Simulation summary

| Crystal | Symmetry | Case | Method | Result | experimental value |
|---|---|---|---|---|---|
| GaAl5P3As3 | P3m1 | +1% biaxial strain in the (0001) plane | PBEsol | CBM effective mass 0.34 m_0 | - |
| cubic potassium hexabromoplatinate(IV) | - | +3% (001) biaxial strain | HSE06@PBE | computed lowest direct band-gap energy E_dir 1.833 eV | - |
| antiperovskite tetracobalt nitride | - | - | PBEsol | volume 9.9 Å³ per atom | - |
| ordered HfS1.75Se0.25 | R3m | - | PET-OMAD-S (machine-learned potential) | bulk modulus 45 GPa | - |
| Sc2InAlGaN5 | Cm | - | SevenNet-0 (machine-learned potential) | volume 11.1 Å³ per atom | - |
| wurtzite copper(I) iodide | - | - | B3LYP | computed E_gap 2.66 eV | CuI (γ, cubic, F-43m): band gap 3.12 eV (direct, at low temperature) |
| Ca4PBiO | I4mm | +1% (100) biaxial strain | PBE | volume 25.1 Å³ per atom | - |
| TaTiN2 | P-6 | - | optB88-vdW | density of states within about 0.4 eV of the Fermi energy 0.367 states/eV per atom | - |
| CsCdF2I | Pmmm | - | PBE | crystallographic density Dx 4.911 g/cm3; mean nearest-neighbor separation 2.662 Å; length of lattice vector a 4.093 Å; cell parameter along the b axis 4.433 Å; cell length c 15.29 Å; avg. NN distance at the Cd site (4 neighbors) 2.291 Å | - |
| ordered Sn0.25Si0.25Ge0.5 | I-42d | -2% (001) biaxial strain | GFN1-xTB (tight binding) | lowest zone-center optical phonon frequency (negative if imaginary) 36.32 cm-1 | - |
| K8GaNbO8 | C2/m | - | PBE | formation enthalpy -1.49 eV/atom | - |
| Mg2SnSiN4 | I-4 | - | LDA | lowest zone-center optical phonon frequency (negative if imaginary) 229.6 cm-1; mean high-frequency relative permittivity 5.095 | - |